| crystal | symmetry | theory | per-atom electron population of the occupied Si(3p) states | EF-referenced center of mass of the occupied Si 3p partial DOS [eV] |
|---|---|---|---|---|
| Cu₂La₂Si₃ | Cmcm | r²SCAN | 3.0 | -2.98 |